First-principles data

- inward diffusion of N at the Rh(100) surface, the most weakly bound atom of an adsorbed layer of 10.4 N atoms/nm² (6 per cell), with the others left on the surface, from its most stable site on the surface to that up to 2.15 Å deep: rev-vdW-DF2 (remark: not checked against measurements; metastable, as a structure with two adatoms bonded lies lower; a lower route may have been missed) overall barrier (without zero-point energy) 0.66 eV, zero-point correction to the barrier -0.01 eV, rate prefactor (300 °C) 7.1e+12 s⁻¹
- OH adsorbed on amorphous Ta2O5 with 4.7 OH per nm², coverage 0.79 per nm², intact: ωB97M-V//r2SCAN+rVV10 (remark: not checked against measurements; one small patch, and a learned potential made the glass; the surface is metastable, as it has a lower form; at best metastable, as a reacted form is lower in r2SCAN+rVV10) adsorption energy (negative if bound) -0.97 eV
- indium-doped silicon (Fd-3m) with a substitutional dopant concentration of 3.9×10²⁰ cm⁻³ (0.781 at.%), periodic array of neutral dopants, at the undoped r2SCAN lattice, no spin-orbit coupling: LAK on r2SCAN geometries (remark: not checked against measurements) Fermi level below the valence band edge 0.148 eV, Fermi level below the conduction band edge 1.145 eV
- amorphous Ga-Zn oxide (Ga:Zn = 1:1), Zn atom (bonded to 4 O; 3.83 Å from the defect) at interstitial H (charge -1; as a hydroxyl; nearest metals Ga at 2.4 Å, Ga at 2.6 Å, Zn at 2.7 Å, Ga at 2.8 Å and Ga at 2.8 Å): LAK on r2SCAN geometries (remark: such values missed their lab check; a learned potential made the glass; metals trap two of the electrons; the sign means little, as η is near 1) quadrupole coupling C_Q of ⁶⁷Zn -8.4 MHz
- amorphous HfAl2O5, reaction Hf-O + H2 → Hf-H + H-O of one molecule with one Hf-O bond, at one 1.93 Å bond picked for a low transition state, with the attacked Hf bonded to 7 O, and the leaving O to 2 Hf at an angle of 150° to the bond, with the molecule beside it, before it reacts: r2SCAN+rVV10 (remark: a learned potential made the glass) distance from the attacked Hf to the leaving O 1.94 Å, distance from the attacked Hf to the molecule's attacking H 2.37 Å, distance from the molecule's attacking H to the transferred H 0.75 Å, distance from the leaving O to the transferred H 2.08 Å
- α-cristobalite SiO2(101) slab bearing 4.9 single silanols (≡Si-OH) per square nanometer of surface, band of the O-H stretch of weakly hydrogen-bonded OH bonded to Si (the higher in wavenumber of 2 such; one mode per cell) at the reacting site before the step O-HfI3* + H2S → O-HfI2(SH)* + HI (earlier: HfI4 binds at O-H and loses I as HI), 1.6 nm² cell: rev-vdW-DF2 (remark: such values missed their lab check in r2SCAN+rVV10) harmonic wavenumber 3645 cm-1
- In-Ga-Zn oxide (amorphous, 5:1:6 metal atomic ratio), O atom (bonded to 2 In and 2 Zn; 3.25 Å from the defect) at an O vacancy (charge +2; the missing O was bonded to 2 In and 2 Zn; nearest metals Zn at 2.2 Å, In at 2.2 Å, Zn at 2.6 Å, In at 2.6 Å and Ga at 3.3 Å): LAK on r2SCAN geometries (remark: such values missed their lab check; a learned potential made the glass) quadrupole coupling C_Q of ¹⁷O 1.86 MHz
- 4H-SiC (P63mc) with In on 1.56% of the Si sites (7.6×10²⁰ cm⁻³), periodic array of neutral dopants, site beside 4 C (hexagonal), at the undoped r2SCAN lattice, site symmetry 3m, no spin-orbit coupling: r2SCAN meta-GGA (remark: not checked against measurements; another form is close in energy, and other methods may prefer it; its carriers are neither clearly free nor bound) shift of the conduction band edge on doping (aligned at the host's cores) 0.054 eV, spectral weight kept by the conduction band edge 98 %, share of the conduction band edge on In 0.9 %, spin splitting of the conduction band edge (minority minus majority) 0.002 eV